Calculated properties

Within HSE06 (partly with r2SCAN force constants) + T-matrix and Boltzmann transport, a substitutional H impurity at the P site in zinc blende AlP (1×10²⁰ cm⁻³ neutral defects, hydrogen relaxed off-site into a vacancy–interstitial-like configuration) (remark: the same calculation in r2SCAN missed its lab check) is found to have a suppression of the phonon thermal conductivity at 300 K of 62 % and a 300 K thermal resistivity rise due to defects of 15 m K/kW.

A Zn atom (bonded to 3 O; 3.21 Å from the defect) at an O vacancy holding one H (charge +1; as H on metal; the missing O was bonded to 2 Ga and 1 Zn; nearest metals Zn at 2.2 Å, Ga at 2.2 Å, Ga at 2.4 Å, Zn at 2.8 Å and Ga at 3.2 Å) in InGaZnO₄ in the amorphous phase was studied in r2SCAN (remark: such values missed their lab check; a learned potential made the glass), where its ⁶⁷Zn quadrupole coupling C_Q (eQV_zz/h) equals 51.4 MHz and its asymmetry η_Q of the quadrupole coupling tensor equals 0.30.

Within r2SCAN + T-matrix and Boltzmann transport, H in an interstitial position in zinc blende GeSi (F4̄3m) (single-mode RTA at T = 300 K, ordered approximant, net defect charge +1 e, 1×10²⁶ defects/m³, e-ph scattering omitted) (remark: this method missed its lab check on dopants that give free carriers; the real, disordered material conducts heat much less well; rough, as an atom is too loosely held to be harmonic) is found to have a phonon frequency at 50% cumulative lattice thermal conductivity of 1.8 THz and a Λ_ph at 50% cumulative κ_ph of 1000 nm.

zirconium substituted for hafnium at the head-to-tail 90° domain wall on the (011) plane of HfO₂ (space group Pca2_1) (b↔c twin, twin operation (a,c,b), charge state 0, defect at (0.5, 0.5, 0) in the nonpolar parent cell, wall area 74 Å² per defect, O atoms remain in their cation tetrahedra during wall motion) was studied in LDA on r2SCAN+rVV10 geometries (remark: not checked against measurements), where its easier-direction activation barrier for a domain-wall step across the defect equals 0.066 eV, its domain-wall step barrier through the defect, harder direction equals 0.113 eV, its overall migration barrier of the domain wall past the defect in the easier direction equals 0.137 eV, its overall DW propagation barrier across the defect site (harder direction) equals 0.138 eV and its DW migration barrier, defect-free, same wall area equals 0.088 eV.

Ca₂Zn₃Sn₆ (Cmcm) (relaxed using the r2SCAN functional, c the shortest axis and b the longest) was studied in r2SCAN, where its ρλ along the a axis at constant λ equals 27.9 ×10⁻¹⁶ Ω m², its ρ₀λ product along b (constant mean free path approximation) equals 49.4 ×10⁻¹⁶ Ω m², its resistivity–mean free path product for transport along c, constant-λ approximation equals 26.6 ×10⁻¹⁶ Ω m² and its ρλ (constant λ, from direction-averaged σ) equals 32.1 ×10⁻¹⁶ Ω m².

Within r2SCAN, Na on W's site in amorphous WN (mean over sites) (remark: not checked against measurements; a learned potential made the glass; only 1 site gave a value; sites were chosen for an easy hop of the host's atom) is found to have a migration energy for exchange with a neighbouring W vacancy of 0.15 eV and a Q − Q_self for the vacancy hop, with W as the self-diffusing atom (barrier difference less binding) of -1.24 eV.

A Ru atom (in C6H8Ru; bonded to 4 C, and to O and 3 Mo of the surface) of reacted (benzene)(1,3-cyclohexadiene)ruthenium (split into C6H8Ru (on Mo and O) and C6H6 (with no bond to the surface)) on Mo(110), with half a layer of O in threefold hollows (2×1) (coverage 0.89 per nm²) was studied in r2SCAN on r2SCAN+rVV10 geometries (remark: other products may be lower), where its Bader charge on Ru in the ground state equals 0.22 e, its Bader atomic charge q(Ru) in the core-hole final state, hole charge counted equals -0.06 e and its adsorbate Bader electron gain in the core-hole state (overstates charge transfer) equals 1.06.

the gas-phase reaction Ge(hmds)2 + HF → GeF(hmds) + SiMe3(NHSiMe3) (hmds: bis(trimethylsilyl)amido) was studied in ωB97M-V//PBE0-D3(BJ) (remark: not checked against measurements; the reactants first form a complex; the barrier from the reactants' complex may be much higher), where its single-step enthalpy of the transition state relative to separated reactants at 298 K equals -13.2 kJ mol⁻¹, its one-step Gibbs free energy barrier at 298 K and 1 bar relative to the separated reactants equals 31 kJ mol⁻¹, its one-step Gibbs free energy barrier at 500 K and 1 bar relative to the separated reactants equals 61 kJ mol⁻¹ and its one-step Gibbs free energy barrier at 700 K and 1 bar relative to the separated reactants equals 92 kJ mol⁻¹.

W at the Mo(110)/β-Si₃N₄(0001) coincidence interface (one solute atom per 1.05 nm², with Si₃N₄ strained 3.6% and 1.5% to fit a 15:2 surface-cell match at 19.5° rotation) was studied in RPBE (remark: the same calculation in r2SCAN missed its lab check; an idealized interface, with no sites tried inside the Si3N4), where its ΔW_sep per solute atom (Rice-Wang), solute on the Mo fracture surface, negative for embrittlement equals 0.03 eV.

polar o-Hf₀.₅Zr₀.₅O₂ with 6.25% of the cations replaced by Ce (in-plane lattice fixed to the polar phase's (111) plane at 0% biaxial strain, most stable orientation of this phase, one Hf₁₅Zr₁₅Ce₂O₆₄ special quasirandom structure) was studied in HSE06 on r2SCAN+rVV10 geometries (remark: not checked against measurements), where its ΔE relative to the polar Pca2_1 film equals 0.0 meV per formula unit.

Within r2SCAN+rVV10//rev-vdW-DF2, Co(iPr-amd)2 adsorbed on Si-terminated CoSi2(111) precovered with 5.4 Cl per nm² (1.49 nm² cell, iPr-amd: N,N'-diisopropylacetamidinate) (remark: the same calculation in rev-vdW-DF2 missed its lab check on clean surfaces; includes a transfer of charge that depends on the cell, and is probably overstated; may be bound too weakly, as this method favours another spin; it binds differently on the clean surface) is found to have a shift in adsorption energy vs. the clean surface (positive if weaker) of 1.28 eV.

Within RPBE on r2SCAN geometries, W_i in amorphous Ta₂N (largest-void insertion with ionic relaxation, mean of the per-site values) (remark: the same calculation in r2SCAN missed its lab check; a learned potential made the glass; the glass settled further at some sites; a lower path may be missing; single hops understate the barrier to diffusion) is found to have an activation energy of the lowest-barrier elementary jump of 1.90 eV and a dissolution energy at the saddle point of the lowest-barrier hop, relative to bulk W of 2.48 eV.

Within transition-state theory on rev-vdW-DF2//r2SCAN+rVV10, the reaction Hf(NEtMe)4 → C12H31HfN4* + H* (by C-H scission; Hf(NEtMe)4 = tetrakis(ethylmethylamido)hafnium) at a full inhibitor layer of aniline (bound by aniline → C6H6N* + ½ H2; 2.0 per nm²), less one molecule per cell, on clean (110) facet of W (A = 1.48 nm², P = 10 Pa) (remark: not checked against measurements; an unconfirmed saddle; assumes that the H is carried off; with estimated vibrations) is found to have a log10 of the site-normalized net reaction rate in s⁻¹ at 150 °C, with competing channels neglected of 4.1, a log10 of the site-normalized net reaction rate in s⁻¹ at 250 °C, with competing channels neglected of 4.1 and a log10 of the site-normalized net reaction rate in s⁻¹ at 350 °C, with competing channels neglected of 3.7.

H2S adsorbed on GaN(10-10), with one F on each top Ga and one H on each top N (coverage 1.01 per nm², intact) was studied in RPBE-D3//r2SCAN+rVV10 (remark: not checked against measurements), where its adsorption energy E_ads (negative = exothermic) equals -0.48 eV.

Within ωB97M-V//ωB97X-D3(BJ), the fragmentation of an isolated HfF₄(OH₂) molecule into HfF₄⁻ and H₂O upon electron attachment (remark: not checked against measurements) is found to have a thermochemical threshold at 0 K of 0.37 eV.

ZrO₂ with the monoclinic P21/c structure and dual cation substitution by Zn (3.12%) and W (3.12%) (fully relaxed, single Zr₃₀ZnWO₆₄ SQS) was studied in r2SCAN+rVV10 (remark: not checked against measurements), where its Hill bulk modulus, B_H equals 162 GPa and its G_VRH equals 89 GPa.

A substitutional Ru impurity at the Si site in Ti₅Si₃ (P6₃/mcm) was studied in optB86b-vdW on r2SCAN geometries (remark: not checked against measurements), where its dissolution energy of Ru with elemental bulk Ru and Si as reference states equals 1.75 eV.

F-43m InP containing 3.1×10²⁰ cm⁻³ of Se_P defects (1.56% of P sites) (neutral dopants in a periodic supercell, lattice constants fixed at the undoped r2SCAN+rVV10 values, without SOC) was studied in LAK on r2SCAN geometries (remark: not checked against measurements), where its valence-band shift ΔE_v relative to the undoped crystal, aligned at the host cores equals -0.027 eV, its retained spectral weight at the valence band maximum (VBM) equals 99 %, its Se character at the top of the valence band equals 0.5 %, its dopant-induced CB edge shift (host-core reference) equals -0.052 eV, its spectral weight retained by the conduction band edge equals 98 % and its CBM weight on Se equals 1.1 %.

an extra Al atom in amorphous GeO2 (charge +1, mean over cells) was studied in r2SCAN (remark: a learned potential made the glass), where its Al Bader charge, transition-state configuration of migration equals 2.57 e, its M_tot at the migration TS equals 0 μ_B, its d_min(Al–X), X = any atom, migration saddle point equals 1.71 Å and its distortion energy of the amorphous matrix at the saddle point for migration equals 9.04 eV.

Ru diffusing interstitially in VN (P6̄m2) was studied in PBEsol on r2SCAN geometries (remark: not checked against measurements), where its relative energy of the true interstitial configuration, referenced to the most stable configuration with the atom on a host site equals 0.81 eV.

Os in an interstitial position in diamond cubic Si (Fd3̄m) (lowest formation energy configuration for each q) was studied in r2SCAN (remark: one charge would lose its carrier to a band), where its trap level E_t − E_v (2+/+) equals -0.14 eV, its ∂(ε(+2/+1) − E_VBM)/∂P equals -5 meV/GPa and its pressure coefficient of the depth of the (+2/+1) charge transition level below the conduction band edge equals -13 meV/GPa.

Within ωB97M-V//PBE0-D3(BJ), the gas-phase reaction GaH2(CF3) → GaH + CHF3 (remark: not checked against measurements) is found to have a single-step barrier height in enthalpy at 298 K of 255.8 kJ mol⁻¹, a single-step barrier height in Gibbs free energy at 298 K and 1 bar of 253 kJ mol⁻¹, a single-step barrier height in Gibbs free energy at 500 K and 1 bar of 252 kJ mol⁻¹ and a single-step barrier height in Gibbs free energy at 700 K and 1 bar of 251 kJ mol⁻¹.

TiCl₄ adsorbed at the bare (110) facet of GaSb (molecular adsorbate, areal density 0.63 nm⁻²) was studied in rev-vdW-DF2//r2SCAN+rVV10 (remark: the same calculation in r2SCAN+rVV10 missed its lab check), where its adsorption energy E_ads (negative = exothermic) equals -0.67 eV.

anatase-type TiO₂ containing 1 oxygen vacancy and 2 Ti-site Al for every 8 formula units (single SQS, relaxed to zero stress, space group P1̄, ideal anatase axes with a ≤ b, single domain at 0 K and constant strain) was studied in LDA (remark: the same calculation in r2SCAN+rVV10 missed its lab check; the anatase cell is partly reconstructed; its symmetry isn't settled), where its Tr(ε_static)/3 equals 18.4, its static dielectric constant ε_0 in the a direction equals 16.3, its static permittivity ε_b equals 20.6 and its c-axis static dielectric constant equals 18.4.

the gas-phase dissociation ScI → Sc + I was studied in CCSD(T)//ωB97X-D3(BJ) (remark: not checked against measurements; includes a large, rough spin-orbit shift; a ground state's spin is unsure), where its D_0 equals 2.85 eV.

Within CCSD(T)//ωB97X-D3(BJ), the gas-phase reaction Al(CH3)3 + Si(OCH3)(OSiH3)3 → Al(CH3O)(CH3)2 + Si(CH3)(OSiH3)3 (second reactant: a molecular model of a methoxy group; surface modeled: silica) (remark: not checked against measurements) is found to have an enthalpy change of the reaction at 298 K of -32.8 kJ mol⁻¹.

Within r2SCAN+rVV10, acetone adsorbed on bare Ge(100), with buckled dimers (p(2×2)) (coverage 0.78 per nm², intact) is found to have a shortest bond length between an C atom of the adsorbate and an Ge atom of the surface of 2.09 Å, a shortest bond length between an O atom of the adsorbate and an Ge atom of the surface of 1.85 Å and a largest adsorption-induced change in C-O bond length of 0.212 Å.

The reaction O-H* + TaCl5 → O-TaCl4* + HCl at a full inhibitor layer of (dimethylamino)trimethylsilane (bound by SiMe3(NMe2) + H* → SiC3H9* + C2H7N; 2.8 per nm²), less one molecule per cell, on amorphous SiO₂ with 4.1 OH/nm² (slab cell with a surface area of 1.45 nm²) was studied in r2SCAN+rVV10 (remark: one patch of a glass that a learned potential made; the slab has a lower form), where its partial charge of the reacting O atom at the transition state from Bader analysis equals -1.44 e, its partial charge of the reacting H atom at the transition state from Bader analysis equals 0.53 e, its partial charge of the reacting Ta atom at the transition state from Bader analysis equals 2.69 e and its partial charge of the reacting Cl atom at the transition state from Bader analysis equals -0.51 e.

An O atom (bonded to 2 In and 2 Zn; to 2 In and 1 Zn without the defect; 3.82 Å from the defect) at interstitial H (charge -1; as a hydroxyl; nearest metals Ga at 2.4 Å, Ga at 2.5 Å, Zn at 2.6 Å, Zn at 2.7 Å and In at 2.8 Å) in amorphous phase of In-Ga-Zn-O with 1:3:2 cation stoichiometry was studied in HSE06 on r2SCAN geometries (remark: such values missed their lab check; a learned potential made the glass; metals trap two of the electrons, and in HSE06 such forms are almost never as stable as charge +1), where its nuclear quadrupole coupling constant C_Q of ¹⁷O equals 4.01 MHz.

Within HSE06 (partly with r2SCAN force constants) + T-matrix and Boltzmann transport, a substitutional Se impurity at the C site in β-SiC (1 × 10²⁰ cm⁻³ defects in the +1 charge state, 1 unpaired electron each, at 300 K in the relaxation time approximation, excluding scattering by free carriers) (remark: the same calculation in r2SCAN missed its lab check on dopants that give free carriers; the defect's scattering is probably a little low; leaves out scattering by the defect's spin or reorientation; may not be converged in the phonon mesh) is found to have a phonon frequency at 50% cumulative lattice thermal conductivity of 2.1 THz and a Λ_ph at 50% cumulative κ_ph of 2100 nm.

Within transition-state theory on RPBE//r2SCAN+rVV10, the ligand transfer F* + GeCl4 → Cl* + GeFCl3, which hands Cl to a top Zr atom (originally bonded to 6 F) on β-phase ZrF₄(100) (A = 1.54 nm² per surface cell) (remark: r2SCAN+rVV10 missed its lab check on barriers; the products lie above the transition state) is found to have a base-10 logarithm of the forward rate per unoccupied site in s⁻¹, from the gas at 1 Torr, 150 °C of -17.7, a base-10 logarithm of the forward rate per unoccupied site in s⁻¹, from the gas at 1 Torr, 250 °C of -14.3 and a base-10 logarithm of the forward rate per unoccupied site in s⁻¹, from the gas at 1 Torr, 350 °C of -12.0.

A substitutional Ta impurity at the Al site in YAG (Y₃Al₅O₁₂) (Ia3̄d) (site 16a, first shell 6 × O at 1.92 Å on average, in the dopant's best-case growth limit, with Ta at 0 eV and Al at -1.49 eV versus their elemental reference phases) was studied in r2SCAN with HSE06 band edges (remark: not checked against measurements), where its formation energy at the VBM for charge state +2 equals -7.42 eV, its formation energy at the VBM for charge state +1 equals -2.71 eV, its formation energy at the VBM for charge state 0 equals 2.77 eV, its formation energy at the VBM for charge state -1 equals 8.52 eV, its formation energy at the VBM for charge state -2 equals 15.26 eV and its formation energy with the Fermi level at midgap equals -1.17 eV.